Task: estimate the r²SCAN result for TlGaCr2O8 (space group P-3m1).
Answer: enthalpy of formation -1.8 eV per atom